* clean Ru(0001) vs. SiOCH modelled as methylated a-SiO₂ with 2.8 Si-CH₃/nm² and 1.4 OH/nm², initial uptake of tricarbonyl(trimethylenemethane)ruthenium after the inhibitor 1,3-dimethylimidazol-2-ylidene (100 Pa; a layer with a one-molecule gap in each cell wherever it stays), precursor partial pressure 10 Pa: transition-state theory on optB88-vdW//r2SCAN+rVV10 (no better than guessing on published processes) (remark: r2SCAN+rVV10 missed its lab check on sticking probabilities; first steps on ideal surfaces, not a film's selectivity; one patch of a glass that a learned potential made; the slab may have a lower form; this approach missed its lab check on selectivity; uptake on Ru(0001) is rough; uptake on SiOCH may be too low) log10 of the uptake rate ratio of Ru(0001) to SiOCH at 150 °C 0.6